Calculated properties

alpha-CoSn3
functional: r2SCAN
E_f: 0.09 eV atom⁻¹

KNaIn2Br8 in I-4m2
functional: r²SCAN+rVV10
E_f: -1.23 eV atom⁻¹

MgAu2Zn in I-4m2
functional: r2SCAN
E_f: -0.41 eV atom⁻¹

AgAuSe4 in P21/m
functional: r²SCAN+rVV10
E_f: -0.09 eV atom⁻¹